DFT results

crystal  space group  case  theory  remark  result
Y₂AuSi  P2₁/m  -  r²SCAN  -  interband ε2 at 0.5 eV 36; interband ε2 at 0.75 eV 16; interband ε2 at 1 eV 17; interband ε2 at 1.25 eV 17; interband ε2 at 1.5 eV 22; interband ε2 at 2 eV 16
AcBeAlO₄  I-4  -  r²SCAN  -  effective mass of conduction electrons within the a–b plane 0.43 m₀; effective mass of electrons along the crystallographic c axis 0.41 m₀
YAuZnIn  F-43m  197Au Mössbauer spectrum  r²SCAN  -  Au quadrupole splitting 0.00 mm/s
NaPb₂BiCl₈  P2/m  -  r2SCAN+rVV10  -  E_form -1.5 eV atom⁻¹
NbRuZn₄  F-43m  -  r²SCAN  -  volume-normalized absorption cross section of a small nanosphere in water (400–700 nm) 9.2 μm²/μm³; volume-normalized absorption cross section of a small nanosphere in water (700–1350 nm) 3.3 μm²/μm³
KAcS2  R-3m  -  r2SCAN+rVV10  -  K 3p electron count per atom (filled states) 6.0; occupied K 3p band center relative to the valence band maximum -12.29 eV; Ac 6d electron count per atom (filled states) 1.7; Ac 5f electron count per atom (filled states) 0.5; occupied Ac 5f band center relative to the valence band maximum -1.49 eV; S 3p electron count per atom (filled states) 4.8
VMnCoPt  Pmmm  -  r²SCAN  metallic, and in good metals electrons carry most of the heat  bulk-to-shear modulus ratio 1.73; longitudinal sound velocity 5.07 km/s; S-wave velocity VS 2.90 km/s; mean sound speed 3.22 km/s; Debye temperature θD 404 K; theoretical minimum κL 1.1 W/(m K)
Tl₂Ba₃SrCu₂HgO₁₀  I4mm  -  HSE  -  calculated smallest direct gap 1.21 eV